Computed values

- iPrOH adsorbed on bare Rh(111), adsorbed as the whole molecule, 1.01 per square nanometre: rev-vdW-DF2 shortest adsorbate–surface O–Rh distance 2.24 Å